formula  space group  functional  E_vac − EF [eV]
B2MgPt3(10-12) surface  P6222, no. 180  DFT-r2SCAN  4.72
InPt4Sm(100) surface  F-43m, no. 216  DFT-r2SCAN  3.57